Simulation summary

lanthanum interstitial in amorphous La2Si2O7 (charge q = +3, average of all cells) was studied in r2SCAN (remark: a learned potential made the glass), where its QTAIM charge of La at the start of migration equals 2.22 e, its total spin moment at the initial state (IS) of the hop equals 0.0 Bohr magnetons, its nearest-neighbor distance of La in the initial state of migration equals 2.26 angstrom and its distortion energy of the amorphous matrix in the initial state of migration equals 5.89 eV.
A Ni substitutional on Ta in N6Ta5 in P63/mcm (most favorable crystallographically distinct site) was studied in PBEsol on r2SCAN geometries (remark: not checked against measurements), where its heat of solution of nickel (references: bulk Ni and bulk Ta) equals 2.40 eV.
the gas-phase ion-pair formation e⁻ + TiH(vinyl)3 → Ti(vinyl)3⁺ + H⁻ + e⁻ was studied in CCSD(T)//ωB97X-D3(BJ) (remark: not checked against measurements; some of this molecule's thresholds have a large triples correction), where its thermochemical threshold E_th(0 K) equals 7.97 eV.
outward diffusion of Cl at the Al-terminated θ-CuAl2(001) surface (1.4 Cl atoms/nm², from its most stable site 2.15 to 5 Å deep to that up to 2.15 Å deep) was studied in BEEF-vdW on rescaled rev-vdW-DF2 geometries (remark: not checked against measurements; metastable, as a structure with a displaced host atom lies lower), where its overall energy barrier without zero-point correction equals 0.59 eV.
An O atom (neighbours Ga at 1.84 Å (which has 4 O), Zn at 1.92 Å (5 O), Zn at 2.02 Å (4 O), Zn at 2.18 Å (4 O)) in amorphous Ga-Zn oxide (Ga:Zn = 2:1) (defect-free, quenched sample 6) was studied in LAK ΔSCF on r2SCAN geometries (remark: not checked against measurements; a learned potential made the glass), where its ΔE_B(O 1s) with respect to the pristine-film O average equals -0.33 eV.
Within HSE06 at r2SCAN's lattice, the C–Si complex (C_As–Si_Ga) in zinc-blende AsGa in F-43m (charge 0, C3v symmetry, local vibrational mode: the 2nd highest of 4, 2-fold degenerate) is found to have a harmonic wavenumber for a supercell of 64 lattice sites with single-k-point sampling of 537 cm⁻¹.
Within RPBE//r2SCAN+rVV10, the etch step *Zn + *OH + HF(g) → *Zn-F + H2O(g) (HF turning OH into H2O, with its F going to Zn) on amorphous InGaZnO4 with 6.9 OH per nm² (1.16 nm² cell) (remark: not checked against measurements; one patch of a glass that a learned potential made; the saddle covers only part of the step; the surface is metastable, as it has a lower form) is found to have an activation energy from the adsorbed state of 0.06 eV, a transition-state energy vs. reactants at infinite separation of -0.60 eV and an energy barrier of the back reaction from the adsorbed products of 0.05 eV.
Within HSE06, V_As near the interface of coherently strained Al0.25Ga0.75As on GaAs(001) (at a depth of 2.1 Å in the Al0.25Ga0.75As from interface 1, with 1 Al + 3 Ga as nearest neighbors) (remark: one site in one model; a metastable level; not converged with the cell's size; this method missed its lab check) is found to have a thermodynamic charge-state transition energy (0/-1) from the valence band top of GaAs of 0.62 eV, an E_CBM(GaAs) − ε(0/-1) of 0.62 eV, a thermodynamic charge-state transition energy (0/-1) from the valence band top of Al0.25Ga0.75As of 0.76 eV, an E_CBM(Al0.25Ga0.75As) − ε(0/-1) of 0.81 eV, a thermodynamic charge-state transition energy (-1/-2) from the valence band top of GaAs of 1.15 eV and an E_CBM(GaAs) − ε(-1/-2) of 0.10 eV.
Within DD-r2SCAN, a Mg substitutional on Hf in ferroelectric orthorhombic HfO2 (total magnetic moment 1 μB for q = -1 and 0 μB for q = -2) (remark: one charge is never the lowest (negative U); such values missed their lab check) is found to have an E(q = -1, R_eq of q = -2) − E(q = -1, R_eq of q = -1) of 1.31 eV, a mean number of phonons emitted (Huang–Rhys factor) on relaxing in charge state -1 from the charge -2 geometry of 38, an effective mode energy in charge state -1, one-dimensional -1/-2 configuration coordinate of 30 meV, an E(q = -2, R_eq of q = -1) − E(q = -2, R_eq of q = -2) of 1.48 eV, a mean number of phonons emitted (Huang–Rhys factor) on relaxing in charge state -2 from the charge -1 geometry of 39 and an effective mode energy in charge state -2, one-dimensional -1/-2 configuration coordinate of 34 meV.
Within r2SCAN, an O atom (bonded to 3 In; 3.01 Å from the defect) at interstitial H (charge -1; as a hydroxyl; nearest metals In at 2.7 Å, In at 2.8 Å, In at 2.8 Å, In at 3.0 Å and In at 3.0 Å) in amorphous In-Ga-Zn-O (In:Ga:Zn = 10:1:1) (remark: not checked against measurements; a learned potential made the glass; metals trap two of the electrons, and in HSE06 such forms are almost never as stable as charge +1; includes a lasting rearrangement of the glass; without the cell's charged background, about 0.2 eV higher per unit of positive charge; with the core hole its sign may differ) is found to have an initial-state O 1s core-level shift (CLS) from the mean O binding energy in the defect-free film of -0.49 eV and a change in the atom's initial-state O 1s binding energy on introducing the defect of -0.20 eV.
An O atom (bonded to 2 Hf at 1.91 to 1.97 Å with an angle of 122°; 2.3 Å from the defect's centre; 1.2 Å into the amorphous HfO2 from the interface) at an O vacancy (charge +2; 3.1 Å into the amorphous HfO2 from the interface) in a stack of a-HfO2 on monolayer MoS2 was studied in PBEsol ΔSCF on HSE06+D3(BJ) geometries (remark: atoms' shifts narrowly missed their lab check; one small model of the interface), where its O 1s BE shift (reference: mean peak position inside the amorphous HfO2, defect absent) equals -0.07 eV, its ΔE_init(O 1s) relative to the mean binding energy inside defect-free a-HfO2 equals 0.13 eV and its core-hole screening part of the oxygen 1s XPS peak shift from the mean position inside the defect-free amorphous HfO2 layer equals -0.20 eV.
Within r2SCAN+rVV10, monolayer α-In2Se3-type Al2S2Se whose planes run S, Al, S, Al, Se from the bottom (reversed form, fourfold metal above, in the cell of the polar form with fourfold metal below) (remark: not checked against measurements) is found to have a ΔE relative to the polar phase of 58.60 meV per 5-atom cell and an electrostatic potential offset of the upper vacuum from the lower vacuum of 2.267 V.
Within r2SCAN, an extra Rh atom in amorphous Al3O3N (charge +1, mean over cells' lowest sites) (remark: a learned potential made the glass) is found to have a Bader partial charge of rhodium of 0.05 e and a net spin moment of 0.0 Bohr magnetons.
the reactant complex of the gas-phase oxidative addition Ru(C2H5)Cp(CO) + HF → RuH(C2H5)CpF(CO) (2S+1 = 1) was studied in ωB97X-D3(BJ), where its entropy with respect to the infinitely separated reactants (298 K, 1 bar) equals -128.4 J/(mol K) and its net charge of the first reactant fragment from Hirshfeld population analysis equals 0.11 e.
The etch step *Ti + *OH + HI(g) → *Ti-I + H2O(g) (HI turning OH into H2O) on hydroxylated anatase TiO2(001), with 4.7 terminal OH per nm² (simulation cell with a 1.28 nm² cross-section parallel to the surface) was studied in rev-vdW-DF2//r2SCAN+rVV10 (remark: not checked against measurements; a barrierless path may exist; a better way to the gas may need less; a higher saddle may lie on the way; the saddle covers only a later part of the step; the saddle may be that of another motion), where its effective barrier including desorption, defined as the largest rise from any state to a later state equals 1.61 eV.
A Zn atom (bonded to 4 O; 2.18 Å from the defect) at an O vacancy (charge 0; the missing O was bonded to 4 Zn; nearest metals Zn at 1.6 Å, Zn at 1.8 Å, Zn at 1.8 Å, Zn at 2.2 Å and Zn at 2.7 Å) in a-In-Zn-O (cation ratio In:Zn = 1:5) was studied in HSE06 on r2SCAN geometries (remark: such values missed their lab check; a learned potential made the glass; it may ionize in a larger cell), where its ⁶⁷Zn quadrupolar coupling constant C_Q equals 18.6 MHz.
Within r2SCAN+rVV10, DMAS on bare InAs(110) (molecular adsorption, coverage 0.64 nm⁻²) (remark: this method missed its lab check) is found to have an adsorption energy (negative if bound) of -1.00 eV.
A surface O atom (bonded to 2 Cu, and to Si of the adsorbate; 0.1 Å above the adsorbate-free surface's top heavy atom) beside reacted Si2H6 (split into SiH3 (on Cu and O) and SiH3 (on Cu)) on clean (111)-oriented Cu2O surface (at a coverage of 0.81/nm²) was studied in HSE06 ΔSCF on r2SCAN+rVV10 geometries (remark: its lab check passed, but had no case like this; another termination may be more stable; the surface is metastable, as it has a lower form; includes a rearrangement of the slab; other products may be lower), where its O 1s core ionization energy (relative to the vacuum level of the surface with no adsorbate, calibrated using one experimental peak) equals 536.31 eV and its O 1s relative binding energy (substrate line set to zero) equals 0.64 eV.
Within optB88-vdW//rev-vdW-DF2, the reaction SiHCl3* → SiCl3* + H* on Ru/Si-terminated CsCl-type RuSi(110) precovered with 2.1 tmm per nm² (0.97 nm² cell, tmm: trimethylenemethane) (remark: the same calculation in rev-vdW-DF2 missed its lab check on clean surfaces' barriers; it may split as it lands; a lower path may have been missed) is found to have an energy barrier for the surface reaction from the adsorbed initial state of 0.16 eV.
Within r2SCAN, a Zn atom (bonded to 4 O; 3.19 Å from the defect) at interstitial H (charge -1; as H on metal; nearest metals Ga at 1.6 Å, Ga at 2.7 Å, Ga at 2.9 Å, Zn at 3.2 Å and Zn at 3.4 Å) in amorphous In-Ga-Zn-O (In:Ga:Zn = 1:2:1) (remark: such values missed their lab check; a learned potential made the glass; usually not the lowest form at this charge) is found to have a ⁶⁷Zn quadrupolar coupling constant C_Q of -22.2 MHz and an electric field gradient asymmetry parameter of 0.78.
Within r2SCAN+rVV10, the reaction In-O-H* + GaMe3 → In-O-GaMe2* + CH4 (next cycle's ligand exchange; following O-H* + InMe3 → O-InMe2* + CH4 and then O-InMe2* + H2O → O-InMe(OH)* + CH4 and then O-InMe(OH)* + H2O → O-In(OH)2* + CH4; the grafted In is bonded to one O and one OH of the surface) on low-cristobalite SiO2(101) carrying 4.9 single (Q³) SiOH groups per 100 Å² (calculated in a cell of 1.63 square nanometers) (remark: this method missed its lab check on barriers; a barrierless path may exist; a higher saddle may lie on the way; the saddle covers only a later part of the step; the saddle covers only part of the step; the starting surface has a lower form) is found to have a back-reaction barrier from the surface-bound products of 1.09 eV.
Within r2SCAN, cubic SrTiO3 (Pm-3m) with a 6.25% Nb fraction on the Ti sublattice (1.0×10²¹ cm⁻³) (periodic neutral impurities, r2SCAN lattice of the undoped host) (remark: not checked against measurements; forms that distort the whole host were lower) is found to have a mean normal strain (ε_xx + ε_yy + ε_zz)/3 on freeing the cell of 0.221 %, a solute lattice expansion coefficient (linear strain per solute number density) of 2.10 Å3 and a calculated bandgap shift caused solely by the dopants' lattice strain of -0.015 eV.
The B–Hf complex (B_Al–Hf_Al) in 2H-AlN (charge 0, spin 1/2, about C1 symmetry, nucleus: Al with 4 N at 1.85 to 1.90 Å, 3.26 Å from the atom with the most spin) was studied in DD-PBE0 on HSE06 geometries, where its ²⁷Al quadrupolar coupling constant equals 2.48 MHz and its spin density integrated over the atom's Voronoi cell equals 0.013 electrons.
NH2 overlayer on Ti5Si3(0001) with both Si and Ti exposed (1.44 nm² of surface per periodic cell) was studied in r2SCAN+rVV10//rev-vdW-DF2 (remark: not checked against measurements; the surface itself rearranges; run without spin, with rev-vdW-DF2's change with spin added), where its mean energy of formation per adsorbate from NH3(g) and H2(g) at 14.6 per nm² equals -0.30 eV.
An O atom (bonded to 2 Si at 1.62 to 1.66 Å with an angle of 137°; 3.0 Å from the defect's centre; 0.8 Å into the amorphous SiO2 from the Si0.75Ge0.25/SiO2 interface at the channel's lower face) at a Si dangling bond (backed by two Ge and one O) with added OH (charge 0; 0.4 Å into the amorphous SiO2 from the Si0.75Ge0.25/SiO2 interface at the channel's lower face) in a stack of HfO2/SiO2 dielectric stack on the (001) surface of Si0.75Ge0.25 constrained in plane to the Si lattice constant was studied in HSE06 (remark: one small model of the interface; the alloy is an ordered stand-in), where its net charge on O from ground-state IAO population analysis equals -0.90 e.
A C atom (bonded to H, 2 C and Co, and to Rh of the surface) of intact adsorbed CoCp2 on Rh(111) (clean surface) (at a coverage of 1.01/nm²) was studied in r2SCAN ΔSCF on r2SCAN+rVV10 geometries (remark: not checked against measurements; partly dissociated, with a bond stretched by over 18%; includes a rearrangement of the slab), where its C 1s BE shift from C with 4 bonded H neighbors in CH4 vapor (WF of the adsorbate-free surface added) equals -1.34 eV, its C 1s binding-energy shift excluding final-state relaxation, with the pre-adsorption surface work function added (reference: C bonded to 4 H in gas-phase CH4) equals 2.89 eV and its final-state (FS) term of the C 1s CLS (ref. C bound to 4 H in CH4 gas, adsorbate-free surface WF added) equals -4.23 eV.
The Hf–vacancy complex (Hf_Al–V_Al) in sapphire (Al2O3) (lowest-energy configuration for each charge state) was studied in r2SCAN (remark: not checked against measurements), where its transition level ε(2-/-) measured from the VBM equals 0.96 eV, its d(E_T − E_V)/dp, -1/-2 level equals 7 meV/GPa and its rate of change with pressure of E_C − E_T for the (-1/-2) level equals 43 meV/GPa.
an O vacancy occupied by a single H atom in amorphous In-Ga-Mg-O (In:Ga:Mg = 1:1:1) (charge state 0, H bonded to In (1.81 Å) and Mg (2.00 Å), closest O 2.54 Å away from H) was studied in r2SCAN (remark: a learned potential made the glass), where its Bader net charge on hydrogen equals -0.53 e.
Interstitial Cl in AlN2Ti in I41/amd (secondary low-energy Cl kick-out site at N, 3 Al, 3 Ti and 5 N nearest neighbours, off-site N relaxation, 0.10 Å from the nearest ideal N site) was studied in RPBE on rescaled r2SCAN geometries (remark: not checked against measurements; the small cell strains the interstitial, raising its energy), where its site energy relative to the r2SCAN ground-state site (Cl with 3 Al, 3 Ti, 5 N neighbours, host N off lattice sites), no zero-point correction equals 0.02 eV.
Within r2SCAN, the recoil ejection of RuO from the surface of surface obtained by adding 11.9 O atoms per nm² to bare Ru(0001) (outward-normal kick to the whole RuO group incl. shared ligands, 9 Ru-Ru, 2 Ru-O and 2 O-Ru bonds to the surface, Ru 1.20 Å below the highest atom, 0.76 nm² cell, 0 K) is found to have an average net atomic charge (Bader) per O atom bonded to it before the recoil is applied of -0.74 e and an average net atomic charge (Bader) per Ru atom bonded to it before the recoil is applied of 0.32 e.
the reaction [CH3][N]1[SiH]2[N]([CH3])[C]12[CH3]* → [CH3][N]1[Si]2[N]([CH3])[C]12[CH3]* + H* on Ni/Si-terminated NiSi(010) (axes b < a < c) was studied in harmonic transition-state theory on r2SCAN+rVV10//rev-vdW-DF2 (remark: the same calculation in rev-vdW-DF2 missed its lab check on barriers; a pose with a barely broken bond is lower; it probably has a faster way to split), where its base-10 logarithm of the forward reaction rate constant in s⁻¹ at 200 °C equals 9.5, its base-10 logarithm of the forward reaction rate constant in s⁻¹ at 300 °C equals 10.7 and its base-10 logarithm of the forward reaction rate constant in s⁻¹ at 400 °C equals 11.6.
Within r2SCAN, Au self-diffusion along the Σ5 (001) twist grain boundary in fcc Au (remark: this method missed its lab check) is found to have a total activation energy for diffusion along [310] of 0.45 eV and a total activation energy for diffusion along [-130] of 0.43 eV.